{"compound": "melt-quenched amorphous InGaZnO4 (quench rate 270 K/ps)", "system": "Zn atom (bonded to 4 O; 3.62 Å from the defect) at an O vacancy holding one H (charge +1; as H on metal; the missing O was bonded to 2 In and 2 Ga; nearest metals Ga at 1.9 Å, In at 2.2 Å, Ga at 2.6 Å, In at 2.8 Å and In at 3.5 Å)", "method": "HSE06 on r2SCAN geometries", "remark": "such values missed their lab check; a learned potential made the glass", "⁶⁷Zn quadrupole coupling C_Q (eQV_zz/h) [MHz]": 14.2}